crystal & case & functional & remark & a_iso(¹¹B) [MHz] & ¹¹B anisotropic hyperfine constant b (A∥ = a + 2b) [MHz] \\
\hline
c-BN & complex of a C substitutional on B and H in an interstitial position, charge +1, spin 1/2, about C3v symmetry, nucleus: B with 4 N at 1.53 to 1.57 Å, 3.0 Å from the atom with the most spin, mean of 3 alike & r²SCAN on HSE06 geometries & in a test radical the isotropic part was over 25% off the all-electron value & -7.04 & 1.11 \\